PET-OMat-S (machine-learned potential) predicts that a neutral missing Au atom in AuBa$_3$ in Cmcm, #63 (24-atom cell, Au-rich) has an E$_{form}$ of 1.7 eV. r2SCAN meta-GGA predicts that MoNbCr$_2$N$_4$ (11$\bar{2}$0) in P3m1, #156 (7.0 Å film) has an E$_{surf}$ of 2.5 J/m². HSE06 hybrid DFT gives Ca2SF2 in P-3m1 a volume per atom of 17 Å³ per atom. HSE06 hybrid DFT gives a neutral Zn interstitial in Zn4S3Te in Amm2 (32-atom cell) a maximum host-atom displacement of 1.076 Å. DFT (PBEsol) gives Mo3Cr in Pm-3n a DOS within ~0.4 eV of E$_F$ of 0.772 states/eV per atom. vdW-DF2 gives a sheet of NbS2 in R3m (1 layer) a DOS within ~0.2 eV of E$_F$ of 0.777 states/eV per atom. HSE06 hybrid DFT gives Al2Ga3N3As2 in C2 an average distance from Al to its 2 nearest neighbors of 1.943 Å and an average distance from Ga to its 2 nearest neighbors of 2.009 Å. r2SCAN+SOC predicts that a neutral missing La atom in InZn$_3$Pd$_4$La$_2$ in P$\bar{4}$m2, #115 (30-atom cell) has a DOS within ~0.4 eV of E$_F$ of 0.529 states/eV per atom. PET-MAD-S 1.6+D3(BJ) (machine-learned potential) predicts that ScLiI$_4$ in C2/m, #12 has a B$_0$ of 15 GPa. HISS predicts that the (010) surface of Zr3Ti2TaN6 in C2/m (14.0 Å film) has an electron work function of 2.6 eV. HSEsol predicts that Fe substituting for Co in Ti4Co in I4/m (1 in 5) has a DOS within ~0.4 eV of E$_F$ of 0.823 states/eV per atom. r2SCAN+D3(BJ) gives a Nb dopant on a Ta site (next to 1 S and 5 Se) in WTaSSe$_3$ in Cm, #8 (1 in 4) a DOS within ~0.4 eV of E$_F$ of 0.333 states/eV per atom. optPBE-vdW gives an In dopant on an Ag site in SnCuAg in F$\bar{4}$3m, #216 (1 in 8) a DOS within ~0.4 eV of E$_F$ of 0.369 states/eV per atom. MACE-MPA-0 (machine-learned potential) gives Ni$_2$Pt$_6$Nb (1 0 0) in C2/m, #12 (5.5 Å film) an E$_{surf}$ of 1.7 J/m². r2SCAN meta-GGA gives Cd$_2$OTe in I$\bar{4}$2d, #122 a DOS within ~0.4 eV of E$_F$ of 0.180 states/eV per atom. HSE06 hybrid DFT gives the (110) surface of Zr2NbRh in P4/mmm (11.6 Å film) a DOS within ~0.2 eV of E$_F$ of 0.865 states/eV per atom. r2SCAN+D3(BJ) predicts that the (11-20) surface of Ti6WO12 in R-3 (9.0 Å film) has a largest atomic spin magnetic moment of 0.659 μB. DFT-LDA gives Zn$_2$AgPd$_8$ (0 1 0) in Immm, #71 (10.3 Å film) an electron work function of 5.3 eV. MACE-MPA-0 (machine-learned potential) gives BaMgSeSO8 in R3 a transverse sound velocity v$_t$ of the polycrystalline aggregate of 2.667 km/s and a Debye characteristic temperature from elastic data of 366.7 K. r2SCAN meta-GGA gives D022 Al$_3$Nb (1 0 0) (5.7 Å film) a DOS within ~0.2 eV of E$_F$ of 0.570 states/eV per atom. HSE06 hybrid DFT gives the (10-10) surface of MgZr6Bi2 in P-62m (13.5 Å film) an electron work function of 3.4 eV. rVV10 predicts that Zr2TiSe6 in P-31m (remark: without LO-TO splitting) has a highest Γ-point phonon frequency of 247 cm⁻¹. HSE06 hybrid DFT predicts that BiInAuNi$_3$ (11$\bar{2}$0) in P3m1, #156 (8.8 Å film) has an electron work function of 4.4 eV. SevenNet-0 (machine-learned potential) gives a neutral Ge vacancy in SrGeN2 in I-42d (32-atom cell, from the pure elements) an E$_{form}$ of 5.7 eV.